{"formula": "substitutional fluorine impurity (F_O) in amorphous In-Ga-Zn-O of composition In:Ga:Zn = 2:1:2", "case": "O site with d(O–Ga) = 1.90 Å and d(O–In) = 2.04, 2.11 Å in the defect-free cell", "xc": "HISS", "remark": "a learned potential made the glass; not checked against measurements; one site in one model", "Fermi level, counted upwards from the conduction band minimum, at which the ion takes two electrons and parts into a neutral O vacancy and a distant ion (charge +1) [eV]": 0.30}